First-principles data

1. L12 Fe3Ge, (1 1 1) surface, 8.3 Å thick film: r²SCAN+rVV10 density of states within about 0.2 eV of the Fermi level 0.688 states/eV per atom, spin polarisation near the Fermi level -31.28 %, largest spin moment on one atom 2.696 μB